Simulation summary

We ran transition-state theory on r2SCAN+rVV10 on triisobutylaluminium adsorbed on a full inhibitor layer of (dimethylamino)trimethylsilane (bound by SiMe3(NMe2) + H* → SiC3H9* + C2H7N; 0.7 per nm²) on SiOCH model surface of methylated a-SiO$_{2}$ (2.8 Si-CH$_{3}$/nm², 1.4 OH/nm²) (1.45 nm² cell) (remark: not checked against measurements; one patch of a glass that a learned potential made; the slab may have a lower form; with estimated vibrations) and found that its Arrhenius E$_{a}$ for molecular desorption at 250 °C is 0.72 eV, its log10(ν$_{des}$ / s⁻¹) for desorption of the intact molecule at 250 °C is 19.4, its decadic logarithm of the molecular desorption rate constant in s⁻¹ at 150 °C is 10.8 and its decadic logarithm of the molecular desorption rate constant in s⁻¹ at 250 °C is 12.5.